First-principles data

compound, symmetry, functional, result
tetragonal RbNaTe, No. 129, r²SCAN+rVV10, "largest eigenvalue of κ_lat (r2SCAN, phonon BTE, T = 300 K) 2.14 W m⁻¹ K⁻¹"
cubic MgPt7, No. 225, r²SCAN+rVV10, modulus of rigidity (G) 78 GPa; Young's modulus E 212 GPa
tetragonal LaIr2Zn4, No. 139, "r²SCAN, intrinsic part, bands filled at 300 K", "spin Hall conductivity (r2SCAN) 610 ħ/e S/cm; σSH (r2SCAN, spin ∥ spin current) 543 ħ/e S/cm"
Ba3(BO3)P, P63/mmc, perturbation theory (r²SCAN), ε∞ (AMSET input) 4.7